Crystal & System & Functional & Result \\
\hline
isolated neutral Br–Xe atom pair & lowest-lying electronic state obtained & scalar-relativistic r2SCAN & E$_{HOMO}$ at R = 0.7 Å -3.62 eV; E$_{HOMO}$ at R = 0.8 Å -2.89 eV; E$_{HOMO}$ at R = 0.9 Å -2.52 eV; E$_{HOMO}$ at R = 1 Å -2.15 eV; E$_{HOMO}$ at R = 1.1 Å -1.78 eV; E$_{HOMO}$ at R = 1.2 Å -1.44 eV \\
isolated neutral Al–Ge atom pair & lowest-lying electronic state obtained & scalar-relativistic r2SCAN & E$_{HOMO}$ at R = 0.2 Å -4.27 eV; E$_{HOMO}$ at R = 0.25 Å -3.65 eV; E$_{HOMO}$ at R = 0.3 Å -3.07 eV; E$_{HOMO}$ at R = 0.35 Å -2.58 eV; E$_{HOMO}$ at R = 0.4 Å -2.54 eV; E$_{HOMO}$ at R = 0.45 Å -2.95 eV \\